Simulation summary

| formula | symmetry | theory | computed band gap [eV] |
|---|---|---|---|
| Mo2TaTi2 | No. 166 | OFR2 | 0.00 |
| GdRuO4 | C2/c | HSE | 2.20 |